Calculated properties

| Crystal | System | Theory | Remark | Result |
|---|---|---|---|---|
| the reaction Ru(hfac)2(CO)2* + O* → Ru(hfac)2(CO)* + CO2* on Ru(0001) precovered with 5.0 O per nm² | 1.59 nm² cell, hfac: hexafluoroacetylacetonate | rev-vdW-DF2 | the barrier may be too high, as the path starts above the reactants' lowest state; a lower path, on which other bonds change too, may exist | Ru-C distance in the transition state (breaking bond) 2.09 Å; C-O distance in the transition state (forming bond) 1.69 Å; magnitude of the transition state's imaginary frequency (rigid slab) 395 cm-1; net Bader charge on the adsorbate in the transition state -1.86 e; zero-point correction to the forward barrier -0.03 eV |
| reaction Ru(Me-amd)2(CO)2* → Ru(Me-amd)2(CO)* + CO* on Al-terminated RuAl(100) precovered with 1.9 CH3CH(CH2)CH3 per nm² | 1.61 nm² cell, Me-amd: N,N'-dimethylacetamidinate | rev-vdW-DF2 | the saddle has no imaginary mode on a rigid slab; DFT didn't follow the whole path | Ru-C distance in the transition state (breaking bond) 2.90 Å; net Bader charge on the adsorbate in the transition state -3.25 e; zero-point correction to the forward barrier 0.01 eV |